compound  space group  case  method  remark  result
NiPt5Zn4  P4/mmm  -  DFT-PBEsol  -  volume 13.8 Å3/atom
BiMgTa  P4/nmm  on the lattice of MgHfBi  DFT-r2SCAN  -  mean NN distance 3.070 Å; mean distance between the tantalum site and the 12 closest atoms 3.072 Å
Al3Co3CuRu  P4mm  -  MACE-MPA-0 (machine-learned potential)  -  ΔHf -0.28 eV per atom
NO3Y4  Pm-3m  -  DFT-HSE06  without LO-TO splitting  maximum zone-center phonon frequency (no LO-TO splitting) 428 cm⁻¹
YPd5Al4  P4/mmm  +1.5% uniaxial strain along [100], other dimensions held  DFT-HSE06  -  computed electronic band gap 0.00 eV
AgHf4Pt3  Pm  -  rMS-RPBEl  -  density of states within about 0.2 eV of the Fermi energy 0.531 states/eV per atom
HgPb4SSe4  R3m  -  DFT-HSE06  -  computed electronic band gap 1.17 eV
Ge2H6Zn  P21/c  -  HSE06+BSE  -  real part of the complex refractive index at 589 nm with excitonic effects 2.583
ordered Mg0.2Cd0.8S0.6Te0.1Se0.3  Pm  at 6 GPa  GLLB-SC  -  computed electronic band gap 2.01 eV
Au2CaSe2  P-3m1  -  DFT-PBEsol  -  ΔHf -0.64 eV per atom
AlNi12P3  P4/mmm  +1.6% biaxial strain in the (100) plane  optB88-vdW  -  density of states within about 0.4 eV of the Fermi energy 0.775 states/eV per atom
Cs2F3IPd  Amm2  -  vdW-DF2  -  computed electronic band gap 0.75 eV